{"formula": "rhombohedral SnWS4", "sg": "R3m, no. 160", "xc": "MACE-MPA-0 (machine-learned potential)", "remark": "doubtful: it includes the strain energy of another functional's geometry", "energy of formation [eV/atom]": -0.34}
{"formula": "cubic Sr2RuAlO6", "sg": "Fm-3m, no. 225", "xc": "DFT (PBEsol)", "remark": "not the ground state", "energy of formation [eV/atom]": -2.42}
{"formula": "TiW2CN2", "sg": "P3m1", "xc": "mBEEF", "remark": "doubtful: it includes the strain energy of another functional's geometry", "energy of formation [eV/atom]": -0.52}
{"formula": "trigonal HfNbW2N4", "sg": "P3m1, no. 156", "xc": "vdW-DF3-opt1", "remark": "doubtful: it includes the strain energy of another functional's geometry", "energy of formation [eV/atom]": -0.90}
{"formula": "orthorhombic Ba4BiTaO8", "sg": "Cmmm, no. 65", "xc": "r2SCAN+D3(BJ)", "energy of formation [eV/atom]": -2.82}
{"formula": "trigonal CaMg2P2O8", "sg": "P-3, no. 147", "xc": "r2SCAN+rVV10", "energy of formation [eV/atom]": -2.96}
{"formula": "orthorhombic Ba2TiOS3", "sg": "Immm, no. 71", "xc": "optB88-vdW", "energy of formation [eV/atom]": -2.48}
{"formula": "rutile GeO2", "sg": "P42/mnm", "xc": "LAK", "energy of formation [eV/atom]": -1.92, "lab value": "formation enthalpy = -138.7 kcal/mol (tetragonal, 298 K)"}
{"formula": "cubic TiVCr4", "sg": "F-43m, no. 216", "xc": "HSE06 hybrid DFT", "energy of formation [eV/atom]": 0.67}
{"formula": "tetragonal AgCu2Pt", "sg": "I-4m2, no. 119", "xc": "r2SCAN meta-GGA", "energy of formation [eV/atom]": -0.01}
{"formula": "orthorhombic Nb3Pd", "sg": "Cmmm, no. 65", "xc": "PET-MAD-S 1.6 (machine-learned potential)", "energy of formation [eV/atom]": -0.14}
{"formula": "rhombohedral CdAl4P4Te", "sg": "R3m, no. 160", "xc": "DFT-LDA", "remark": "doubtful: it includes the strain energy of another functional's geometry", "energy of formation [eV/atom]": -0.46}